{"compound": "Ag3NbS2TeSe", "space_group": "Cm, No. 8", "method": "PET-OMat-S (machine-learned potential)", "elastic Debye temperature θD [K]": 166.3}
{"compound": "CrAuSe4", "space_group": "P2/m, No. 10", "method": "PBEsol+SOC", "magnetic moment [μB per atom]": 0.0}
{"compound": "CdHg2TeSSe", "space_group": "P21", "method": "GAM", "calculated band gap [eV]": 0.0}
{"compound": "anti-Ruddlesden–Popper Ca4Bi2O", "system": "+3% [100]/[001] shear strain", "method": "r2SCAN+D3(BJ)-ATM", "calculated smallest valence-to-conduction band gap at the same k-point [eV]": 1.457}